DFT results

* Cu1 Ga2 La1 Pt4 (R-3m, #166): r2SCAN meta-GGA minimum Pt–Cu interatomic distance 2.53 Å, minimum Pt–Ga interatomic distance 2.54 Å, minimum La–Pt interatomic distance 3.12 Å
* C12H12BBrCdN8 (P4/n): r2SCAN+rVV10 minimum C–H interatomic distance 1.08 Å, minimum C–N interatomic distance 1.32 Å, minimum B–N interatomic distance 1.55 Å, minimum Cd–N interatomic distance 2.30 Å, minimum Cd–Br interatomic distance 2.82 Å
* Br8 Cs2 Pa1 Tl1 (P2/m, #10): r2SCAN+rVV10 minimum Pa–Br interatomic distance 2.70 Å, minimum Tl–Br interatomic distance 3.12 Å, minimum Cs–Br interatomic distance 3.42 Å
* Ag1 Ni4 Zr1 (F-43m, #216): r2SCAN meta-GGA Ni–Ni nearest-neighbor distance 2.38 Å, minimum Ni–Ag interatomic distance 2.81 Å, minimum Zr–Ni interatomic distance 2.81 Å